First-principles data

With rev-vdW-DF2//r²SCAN+rVV10, we obtain for the reaction O-VCl3* + NH3 → O-VCl2(NH2)* + HCl (co-reactant's ligand exchange; following O-H* + VCl4 → O-VCl3* + HCl; the grafted V is bonded to one O and one OH of the surface) on hydroxylated α-cristobalite SiO2(101) with 4.9 single silanols per nm² (cell cross-section 1.63 nm² parallel to the surface) (remark: not checked against measurements) an adsorption energy before reaction (negative if bound) of -1.26 eV, a reaction energy (from the separated reactants to the separated products) of 0.52 eV, a reaction energy (from the separated reactants to the separated products, at the best site found) of 0.29 eV, a reaction energy (from the separated reactants to the adsorbed products, before desorption) of 0.27 eV and a desorption energy of the gaseous product of 0.24 eV.

With r²SCAN+rVV10, we obtain for the reaction PH2C(CH3)3(g) → PHC(CH3)3* + H* (dissociative adsorption) at neighbouring atoms of two dimers in one row (bare Ge and bare Ge) on clean germanium (001) surface with a 2×1 reconstruction (cell cross-section 2.56 nm² parallel to the surface) (remark: not checked against measurements) an adsorption energy before reaction (negative if bound) of -1.55 eV and a reaction energy (from the separated reactants to the product) of -1.47 eV.